First-principles data

At the PBEsol level, V6Cr2Mo3In in Immm shows a speed of sound (longitudinal, polycrystalline) of 6.188 km/s, a v_t (polycrystal) of 2.971 km/s and a Debye temperature from elastic constants of 415.4 K.
At the PET-MAD-S 1.6 (machine-learned potential) level, a substitutional Ge impurity at the Al site (Ge_Al) in NiAs-type aluminum phosphide (1 in 36) shows a substitution energy of 1.67 eV.